Calculations on NaZn(OH)3·3H2O (P-1, triclinic) with r²SCAN+rVV10 yield a mean Na Bader volume of 7.9 Å^3, a mean Zn Bader volume of 11.3 Å^3, a mean O Bader volume of 17.4 Å^3 and a mean H Bader volume of 2.0 Å^3.
Calculations on Sm3WO6(BO3) (P63) with r2SCAN yield a shear modulus of 63.6 GPa, an E of 165 GPa, a Poisson's ratio (μ) of 0.30, a density of 7.50 g/cm3, an incompressibility K of 139 GPa and a universal anisotropy factor A_U of 0.03.
With r²SCAN+rVV10, we obtain for LaSb3Se6 (P21/m, monoclinic) a mean Bader charge on lanthanum atoms of 1.81 e, a mean Bader charge on antimony atoms of 1.03 e and a mean Bader charge on selenium atoms of -0.82 e.
Calculations on BaSrIn2 (P4/mmm) with r2SCAN yield an unscreened Drude plasma frequency ħω_p of 4.53 eV, a minimum unscreened ħω_p over polarizations of 3.21 eV, a lowest plasmon energy of 9.57 eV, a localized surface plasmon resonance quality factor −ε_1/ε_2 at 633 nm of 0.33, a solar absorptance α_s (opaque) of 38 % and a daylight transmittance of a 10 nm film of 32 %.
Calculations on Ni2IrPd (R-3m, rhombohedral) with r2SCAN yield a mean Bader charge on nickel atoms of 0.27 e, a mean Bader charge on iridium atoms of -0.30 e and a mean Bader charge on palladium atoms of -0.24 e.
With r2SCAN, we obtain for VMoSi (P-62m) a mean Bader charge on vanadium atoms of 0.83 e, a mean Bader charge on molybdenum atoms of 0.20 e and a mean Bader charge on silicon atoms of -1.03 e.
Calculations on dinitrogen tetraoxide (N2O4) (P-1, triclinic) with r²SCAN+rVV10 yield a conduction-band density-of-states effective mass of 5.7 m₀, a N_C (300 K) of 3.4e+20 per cm³, a CB1–CB2 separation of 0.84 eV, an effective hole mass of 1.6 m₀, a m_dh* of 5.8 m₀ and an effective density of states for holes at T = 300 K of 3.5e+20 per cm³.
Calculations on Tl3BSe3 (P21/m, monoclinic) with r²SCAN+rVV10 yield a ratio of bulk to shear moduli (K/G) of 3.03, a longitudinal sound velocity v_L of 2.06 km/s, a v_t of 0.99 km/s, an average acoustic velocity of 1.11 km/s, a Debye temperature T_D of 110 K and a minimum lattice thermal conductivity κ_min of 0.25 W/m·K.
Calculations on C26H22MnN12 (P-1, triclinic) with r²SCAN+rVV10 yield a shear modulus of 5.0 GPa, an E of 13.3 GPa, a Poisson's ratio (μ) of 0.34, a density of 1.50 g/cm3, an incompressibility K of 12.8 GPa and a universal anisotropy factor A_U of 6.0.
Calculations on CaB2TeO6 (R-3, rhombohedral) with r2SCAN yield a m_e* of 1.10 m₀.
Calculations on Sr5Mn3O12F (P63/m, hexagonal) with r²SCAN+U yield a magnetization of 0.22 T.
With r2SCAN, we obtain for Zr3ZnC2 (P63/mmc) (remark: metallic, and in good metals electrons carry most of the heat) a ratio of bulk to shear moduli (K/G) of 1.98, a longitudinal sound velocity v_L of 6.00 km/s, a v_t of 3.29 km/s, an average acoustic velocity of 3.67 km/s, a Debye temperature T_D of 436 K and a minimum lattice thermal conductivity κ_min of 1.1 W/m·K.
Calculations on Li7(NH)3(NH2) (Pna21, orthorhombic) with r2SCAN yield a conduction-band density-of-states effective mass of 0.54 m₀, a N_C (300 K) of 1e+19 per cm³, a CB1–CB2 separation of 0.85 eV, an effective hole mass of 3.1 m₀, a m_dh* of 3.7 m₀ and an effective density of states for holes at T = 300 K of 1.8e+20 per cm³.
With r2SCAN, we obtain for La5ScMg6 (Cmmm, orthorhombic) a mean La Bader volume of 32.6 Å^3, a mean Sc Bader volume of 21.1 Å^3 and a mean Mg Bader volume of 29.5 Å^3.
Calculations on C10H12Br2O2 (P-1) with r²SCAN+rVV10 yield a mean C Bader volume of 9.1 Å^3, a mean H Bader volume of 6.0 Å^3, a mean O Bader volume of 13.3 Å^3 and a mean Br Bader volume of 37.3 Å^3.
Calculations on InAl2N3 (Cmc21, orthorhombic) with r2SCAN yield a mean atomic volume of 11.9 A^3/atom.